[r2SCAN] F6 Hg1 La1 Na1 [P3]: field gradient Vzz (Hg) = 1.66 ×10²¹ V/m², field gradient's asymmetry (Hg) = 0.00, quadrupole coupling size (Hg) = 15.5 MHz, highest NQR line (Hg) = 7.77 MHz
[HSE06] 3R-WSe2 [R3m], W vacancy (remark: further charges may be stable): transition level above valence band (-2/-3) = 1.33 eV, transition level below conduction band (-2/-3) = 0.21 eV
[r2SCAN] Ni1 O6 Rh2 [P-31m]: spin wave stiffness = 692 meV Å², exchange stiffness = 6.0 pJ/m
[r2SCAN+rVV10] tetragonal MoO2(001) grown on GaAsO4(01-12) (remark: this method failed a lab check: work of separation): work of separation = 1.26 J/m²